Computed values

compound  case  theory  remark  quadrupole coupling C_Q of ¹⁷O [MHz]  field-gradient asymmetry η
amorphous InGaZnO₄  O atom (bonded to 1 Ga and 2 Zn; to 1 Ga and 3 Zn without the defect; 2.48 Å from the defect) at an O vacancy (charge +2; the missing O was bonded to 1 In, 2 Ga and 1 Zn; nearest metals In at 2.3 Å, Zn at 2.3 Å, Ga at 2.4 Å, Ga at 2.7 Å and Ga at 2.9 Å)  r2SCAN  such values missed their lab check; a learned potential made the glass; includes a lasting rearrangement of the glass; the sign means little, as η is near 1  -3.26  0.99